AlP (space group F-43m), Shockley partial of 90° character, Burgers vector 1/6⟨112⟩, line along ⟨110⟩, glide plane (111), core structure: glide set, with the double-period reconstruction, dipole array with cores 19 Å apart by DFT-r2SCAN (remark: not checked against measurements) => shortest Al-P bond (at the Al core) 2.32 Å, longest Al-P bond (at the Al core) 2.50 Å, shortest Al-Al bond (at the Al core) 2.57 Å, longest Al-Al bond (at the Al core) 2.58 Å